crystal & functional & result \\
\hline
P4mm BaTiO3(100) on F-43m TiPtGe(110) & r2SCAN+rVV10 & separation work 1.70 J m⁻²; minimum atom–atom distance between film and substrate 1.98 Å; interfacial dipole -0.27 eV \\
cubic MgPd(110)/tetragonal Zr₂Ni(211) interface & r2SCAN+rVV10 & separation work 2.97 J m⁻²; minimum atom–atom distance between film and substrate 2.53 Å; contact potential difference (CPD) 0.17 eV \\